Calculated properties

## Ta3Nb3W (Cm, #8)
r²SCAN results
mean distance from Ta to its 8 nearest neighbours: 2.856 Å
mean distance from Nb to its 8 nearest neighbours: 2.846 Å